Simulation summary

With r2SCAN with a full core hole, we obtain for an O atom (of a hydroxyl; neighbours Ga at 1.92 Å (which has 6 O), Zn at 2.03 Å (5 O), In at 2.59 Å (6 O); H at 0.984 Å; 0.98 Å from the defect) at interstitial H (charge +1; as a hydroxyl; nearest metals Ga at 2.4 Å, Zn at 2.4 Å, Zn at 2.7 Å, In at 3.0 Å and In at 3.2 Å) in amorphous phase of In-Ga-Zn-O with 3:1:1 cation stoichiometry (1 eV broadening, energy scale calibrated to ZnO's measured peak) (remark: such values missed their lab check; a learned potential made the glass) an oxygen K-edge XAS onset (0.25 Mb cross-section threshold) of 533.93 eV, an intensity-weighted mean energy of the O K-edge absorption (528–548 eV) of 539.66 eV, a X-ray absorption peak energy E_p (O K edge, 1st of 2 peaks) of 536.3 eV and an O K-edge absorption peak energy (2nd of 2 peaks) of 539.8 eV.
With optB86b-vdW on r2SCAN geometries, we obtain for an Ir substitutional on C (Ir_C) in hexagonal vanadium aluminium carbide (P63/mmc) (remark: not checked against measurements) an Ir impurity formation energy, referenced to bulk Ir and diamond of 5.33 eV.
Calculations on polar orthorhombic (Pca21) ZrO2 with Ce on 12.5% of the cation sites, with the dopants filling adjacent cation planes in turn, normal to the polar phase's a axis (stress-free, Zr28Ce4O64 cell) with LDA (remark: not checked against measurements) yield an isotropic aggregate bulk modulus, (K_V + K_R)/2 of 213 GPa and a shear modulus G (VRH) of 100 GPa.
With r2SCAN, we obtain for an In atom (bonded to 5 O; to 6 O without the defect; 2.62 Å from the defect) at an O vacancy (charge 0; the missing O was bonded to 1 In and 2 Ga; nearest metals Ga at 1.1 Å, Ga at 1.7 Å, In at 2.6 Å, In at 3.0 Å and Zn at 3.3 Å) in amorphous phase of In-Ga-Zn-O with 2:1:1 cation stoichiometry (remark: such values missed their lab check, which had only other elements; a learned potential made the glass) a ¹¹⁵In quadrupolar coupling constant C_Q of -276 MHz and an EFG tensor asymmetry of 0.72.
Calculations on the F–Fe complex (F_i–Fe_Ga) in wurtzite gallium mononitride (charge -1, spin 5/2, about Cs symmetry, nucleus: F with 1 Fe at 1.95 Å and 2 Ga at 1.99 Å, part of the defect, 1.95 Å from the atom with the most spin) with r2SCAN on HSE06 geometries (remark: in a test radical the isotropic part was over 25% off the all-electron value) yield an a_iso(¹⁹F) of 74.4 MHz and an axial component b of the fluorine-19 hyperfine interaction (A∥ = a_iso + 2b) of 28.2 MHz.
With rev-vdW-DF2, we obtain for the reaction IrCl(CO)3* → Ir(CO)3* + Cl* on Al/Ir-terminated IrAl(110) precovered with 15.6 Ir per nm² (1.02 nm² cell) an Ir-Cl bond length in the transition state (breaking bond) of 3.06 Å, a magnitude of the imaginary frequency at the transition state in the rigid-slab approximation of 94 cm^-1, a net QTAIM charge on the adsorbate in the transition state of -0.53 e and a ZPVE correction to the forward barrier height of -0.01 eV.
With RPBE+D4, we obtain for Al diffusion along the coincidence interface of Cu(111) with two sheets of graphene (matched at 12:13 surface cells, rotated by 16.1°, graphene strained by -1.5% and -1.5%) (remark: the same calculation in r2SCAN missed its lab check; an idealized interface; its electronic state is unsure; its dispersion energy is unsure) a segregation energy relative to the most stable site in bulk Cu (negative = favourable) of -0.07 eV.
With harmonic transition-state theory on optB88-vdW//rev-vdW-DF2, we obtain for the reaction Ti(CH3)* → Ti* + CH3* on Si/Ti-terminated Ti5Si3(0001) (remark: the same calculation in rev-vdW-DF2 missed its lab check on barriers; the program warned about an electronic state) a base-10 logarithm of the forward reaction rate constant in s⁻¹ at 200 °C of 5.7, a base-10 logarithm of the forward reaction rate constant in s⁻¹ at 300 °C of 6.9, a base-10 logarithm of the forward reaction rate constant in s⁻¹ at 400 °C of 7.8 and a base-10 logarithm of the per-site reverse rate constant in s⁻¹ at 300 °C and unit coverages of 3.4.
With DD-RSH-CAM, we obtain for a Sr substitutional on Dy (SrDy) in cubic dysprosium sesquioxide (Ia-3) (on the 8a site with 6 O neighbours at a mean 2.28 Å) (remark: a further charge may be stable; this method missed its lab check) an upper limit of the stable charge-state range of 1 e and a lowest stable defect charge state of -1 e.
Calculations on a Ga atom (bonded to 5 O; 3.56 Å from the defect) at an O vacancy (charge 0; the missing O was bonded to 1 In and 2 Ga; nearest metals Ga at 1.5 Å, In at 1.9 Å, Ga at 2.4 Å, In at 3.2 Å and Ga at 3.6 Å) in amorphous In-Ga oxide (In:Ga = 1:2) with HSE06 on r2SCAN geometries (remark: such values missed their lab check; a learned potential made the glass) yield a ⁷¹Ga C_Q of -12.6 MHz.
With RPBE on r2SCAN+rVV10 geometries, we obtain for a lone Sc atom on a free-standing graphene sheet with a 555777-type double vacancy (remark: the same calculation in r2SCAN+rVV10 missed its lab check) an adsorption energy at the most stable site, relative to the isolated atom (positive = bound) of 2.99 eV, a relative energy of the permeation transition state (reference: isolated atom) of 2.00 eV, an energy relative to an adatom on the pristine sheet at its deepest site of -2.13 eV and a ΔE_TS for passing through the sheet (ref. adatom on pristine sheet) of 2.85 eV.
Calculations on the band of the scissor of BH2 bonded to two Si (one mode per cell) at the reacting site after the step B2H6(g) → BH3* + BH3(g) (at the two atoms of one dimer (bare Si and bare Si)) on otherwise hydrogen-passivated Si0.25Ge0.75(001)-2×1 surface (2.5 nm² cell) with r2SCAN+rVV10 (remark: the product may have lower forms) yield a harmonic normal-mode frequency of 1056 cm^-1 and a harmonic frequency with H replaced by D of 789 cm^-1.
Calculations on the gas-phase oxidative addition IrCl3 + CH3OH → IrH(CH3O)Cl3 with transition-state theory with Eckart tunneling on CCSD(T)//ωB97X-D3(BJ) (remark: the same calculation in ωB97M-V missed its lab check on rates; may be far slower at low pressure; the pair may be trapped as a complex; strong spin-orbit coupling is left out; its basis overbinds saddles with such heavy atoms, so the barrier is probably too low) yield a log10(k_∞/cm³ molecule⁻¹ s⁻¹) at 100 °C of -20.8, a log10(k_∞/cm³ molecule⁻¹ s⁻¹) at 200 °C of -19.6, a log10(k_∞/cm³ molecule⁻¹ s⁻¹) at 300 °C of -18.6 and a log10(k_∞/cm³ molecule⁻¹ s⁻¹) at 400 °C of -17.9.
With LC-ωPBE-D3(BJ)/SMD//B3LYP-D4, we obtain for Ge-N bond breaking by aqueous H3PO4 etchant on surface-oxidized Ge nitride (surface cluster model GeF3-NH2) (3 further explicit waters, etchant at 1 mol/L, associative path) (remark: this method missed its lab check) a Gibbs free energy of the reactant complex relative to the separated reactants at 25 °C of 29.9 kJ/mol, a relative Gibbs energy of intermediate 1 (adduct, 25 °C, separated reactants = 0) of -48.9 kJ/mol, a G_rel(TS2) at 25 °C (Ge–O bond making, isolated reactants = 0) of -32.4 kJ/mol, a relative Gibbs energy of the adduct INT2 (25 °C, separated reactants as zero) of -92.9 kJ/mol, a ΔG of TS3 vs. separated reactants (Ge-N bond breaking, 3 H transfers, 25 °C) of 0.6 kJ/mol and a free energy of the product complex with respect to the isolated reactants at 25 °C of -79.5 kJ/mol.
Calculations on Cu on C's site in C (Fd-3m) (neutral, 3 unpaired electrons) with PBEsol (partly with r2SCAN force constants) + T-matrix (remark: not checked against measurements; leaves out scattering by the defect's spin or reorientation; from a small supercell, whose images affect the defect strongly) yield a lowest resonance frequency of phonon scattering from scattering phase shifts, sharp and broad resonances alike of 7.1 THz.
With LAK on r2SCAN geometries, we obtain for an O atom (bonded to 1 In, 1 Ga and 1 Zn; 2.20 Å from the defect) at interstitial H (charge +1; as a hydroxyl; nearest metals Ga at 2.5 Å, Ga at 2.5 Å, Zn at 2.9 Å, In at 3.0 Å and In at 4.0 Å) in amorphous phase of In-Ga-Zn-O with 1:2:1 cation stoichiometry (remark: such values missed their lab check; a learned potential made the glass; includes a lasting rearrangement of the glass) a ¹⁷O C_Q of 4.26 MHz.